Compound	System	Theory	Remark	Thermochemical threshold energy at 0 K [eV]
the gas-phase dissociative ionization e⁻ + C(OH) → C + OH⁺ + 2 e⁻	-	B2GP-PLYP-D3(BJ)//ωB97X-D3(BJ)	not checked against measurements	18.37
CF3CH + F⁺ + 2e⁻ channel in the electron ionization of gas-phase CF3CHF	parent molecule: 1,2,2,2-tetrafluoroethyl radical	PBE0-D3(BJ)//ωB97X-D3(BJ)	not checked against measurements	22.57
gas-phase dissociative ionization e⁻ + Zr(OMe)2 → Zr(OMe) + OCH3⁺ (rearranged) + 2 e⁻	-	ωB97M-V//ωB97X-D3(BJ)	not checked against measurements; a ground state's spin is unsure; spin-contaminated	12.02
TiBr2 + Cl⁺ + 2e⁻ channel in the electron ionization of gas-phase TiClBr2	-	ωB97M-V//ωB97X-D3(BJ)	not checked against measurements	17.29
gas-phase NH2⁺ formation via e⁻ + Te(NH2)2 → Te(NH2) + NH2⁺ + 2e⁻	-	B2GP-PLYP-D3(BJ)//ωB97X-D3(BJ)	not checked against measurements	13.33
gas-phase dissociative electron attachment e⁻ + ZrF4(SMe2) → ZrF4⁻ + Me2S	-	ωB97M-V//ωB97X-D3(BJ)	not checked against measurements	0.16
the gas-phase dissociative electron attachment e⁻ + PH(NH2) → PH + NH2⁻	-	PBE0-D3(BJ)//ωB97X-D3(BJ)	not checked against measurements; a structure keeps a stray imaginary mode	2.75
gas-phase dissociative electron attachment e⁻ + SH(OEt) → S(OEt) + H⁻	-	ωB97M-V//ωB97X-D3(BJ)	not checked against measurements	2.49
gas-phase dissociative electron attachment e⁻ + Me2SO2 → CH3SO2 + CH3⁻	parent molecule: dimethyl sulfone	B2GP-PLYP-D3(BJ)//ωB97X-D3(BJ)	not checked against measurements	2.95
gas-phase dissociative ionization e⁻ + TaCl5(NMe3) → TaCl5 + NMe3⁺ + 2 e⁻	-	ωB97M-V//ωB97X-D3(BJ)	not checked against measurements	8.84
the gas-phase dissociative ionization e⁻ + MoO(acac) → MoO⁺ + acac + 2 e⁻	acac: acetylacetonato	r2SCAN-D4//ωB97X-D3(BJ)	not checked against measurements; a ground state's spin is unsure	12.70
gas-phase dissociative electron attachment e⁻ + GaH(NMe2) → Ga(NMe2) + H⁻	-	ωB97M-V//ωB97X-D3(BJ)	not checked against measurements	0.51